vdW-DF2 run on Mg2Cd (space group Fm-3m) finished: heat of formation = -0.02 eV per atom
MACE-MPA-0 (machine-learned potential) run on In2ZnO4 (space group R3m) finished: heat of formation = -1.62 eV per atom
rSCAN run on SnGeSe2 (space group P4/mmm) finished: heat of formation = -0.23 eV per atom
rVV10 run on MgGe2PbO5 (space group P3m1) finished: heat of formation = -1.27 eV per atom
DFT (LDA) run on HfZrN2 (space group P-3m1) finished: heat of formation = -2.16 eV per atom
PBE+D3(BJ) run on Sn2S2SeTe (space group P3m1) finished: heat of formation = -0.34 eV per atom
SevenNet-0 (machine-learned potential) run on BaCaTi2O6 (space group Amm2) finished: heat of formation = -3.13 eV per atom
PET-OMat-S (machine-learned potential) run on bismuth(III) telluride (space group R-3m) (remark: doubtful: it includes the strain energy of another functional's geometry) finished: heat of formation = -0.21 eV per atom; vs experimental value: formation enthalpy -77.4 kJ/mol (298 K)
DFT (LDA) run on Ba2RuNbO6 (space group Fm-3m) (remark: doubtful: it includes the strain energy of another functional's geometry) finished: heat of formation = -2.80 eV per atom
DFT-PBEsol run on CuGaO2 (space group P-6m2) finished: heat of formation = -0.97 eV per atom
SevenNet-l3i5 (machine-learned potential) run on MgZn3O4 (space group Amm2) finished: heat of formation = -1.72 eV per atom
r²SCAN+rVV10 run on PtCuAl (space group P3m1) (remark: doubtful: it includes the strain energy of another functional's geometry) finished: heat of formation = -0.35 eV per atom
DFT-PBE run on PbYGaO4 (space group I4mm) finished: heat of formation = -2.10 eV per atom
DFT (r2SCAN) run on Sn2Ge3Si3 (space group Cm) finished: heat of formation = 0.11 eV per atom
DFT (LDA) run on GaAl2P2As (space group P3m1) finished: heat of formation = -0.50 eV per atom
r²SCAN+D3(BJ) run on In2BAsSb2 (space group P3m1) finished: heat of formation = 0.11 eV per atom
RPBE run on W4S3Se5 (space group P3m1), P3m1-ordered, unlike-pair fraction 10% (remark: doubtful: it includes the strain energy of another functional's geometry) finished: heat of formation = -0.51 eV per atom
PBE+U run on Rb2Fe3SnF12 (space group R-3m) finished: heat of formation = -2.79 eV per atom
DFT-PBEsol run on NbNBr (space group Pmn2_1) finished: heat of formation = -0.93 eV per atom
rev-vdW-DF2 run on silicon carbide (space group P-6m2), relaxed from P-6m2 finished: heat of formation = 0.24 eV per atom; vs experimental value: SiC (phase not stated): formation enthalpy -65.3 kJ/mol (298 K)
PET-OMAD-S (machine-learned potential) run on GaAlAsSb (space group I2_12_12_1) finished: heat of formation = -0.23 eV per atom
optB88-vdW run on AgAuSe (space group Cmcm) (remark: doubtful: it relaxed to a cell whose proportions differ from the given one's by over 8%) finished: heat of formation = 0.13 eV per atom
DFT-PBEsol run on ReCoCuPb (space group F-43m) finished: heat of formation = 0.78 eV per atom
r²SCAN+rVV10 run on alpha-tin(II) sulfide (space group Pnma) finished: heat of formation = -0.56 eV per atom; vs experimental value: formation enthalpy -100 kJ/mol (298 K)